Simulation summary

orthorhombic MgTiZnGa (space group Pmmm) / SCAN+rVV10 / calculated band gap 0.00 eV